With PBEsol+DMFT, we obtain for BaRhSi (#198) (biaxial ε_∥ = -3%, (110) plane) a largest screened d-shell local moment in the paramagnetic phase of 0.054 Bohr magnetons, a largest instantaneous d-shell moment m_inst of 1.062 Bohr magnetons and a QP mass enhancement of 1.033. With PBEsol+DMFT, we obtain for VCu7 (#225) a largest screened d-shell local moment in the paramagnetic phase of 2.913 Bohr magnetons and a largest instantaneous d-shell moment m_inst of 3.204 Bohr magnetons. Calculations on Pd3Co2In2 (#12) (biaxial ε_∥ = +3%, (100) plane) with PBEsol+DMFT yield a largest screened d-shell local moment in the paramagnetic phase of 1.358 Bohr magnetons, a largest instantaneous d-shell moment m_inst of 1.770 Bohr magnetons and a QP mass enhancement of 4.035. With PBEsol+DMFT, we obtain for ordered Zr1.5Ti1.5Ir (#155) a largest screened d-shell local moment in the paramagnetic phase of 0.192 Bohr magnetons, a largest instantaneous d-shell moment m_inst of 1.624 Bohr magnetons and a QP mass enhancement of 1.123. Calculations on Pd4CdAg2 (#71) with PBEsol+DMFT yield a largest screened d-shell local moment in the paramagnetic phase of 0.018 Bohr magnetons, a largest instantaneous d-shell moment m_inst of 0.562 Bohr magnetons and a QP mass enhancement of 1.017. With PBEsol+DMFT, we obtain for K2BaMnV2O8 (#164) (biaxial ε_∥ = +2%, (11-20) plane) a largest screened d-shell local moment in the paramagnetic phase of 4.784 Bohr magnetons and a largest instantaneous d-shell moment m_inst of 4.807 Bohr magnetons. With PBEsol+DMFT, we obtain for ScBi3Ru2O9 (C2/m) (at 10 GPa) a largest screened d-shell local moment in the paramagnetic phase of 0.615 Bohr magnetons, a largest instantaneous d-shell moment m_inst of 1.408 Bohr magnetons and a QP mass enhancement of 2.027. With PBEsol+DMFT, we obtain for NiWAs2 (#194) a largest screened d-shell local moment in the paramagnetic phase of 0.033 Bohr magnetons, a largest instantaneous d-shell moment m_inst of 0.990 Bohr magnetons and a QP mass enhancement of 1.116.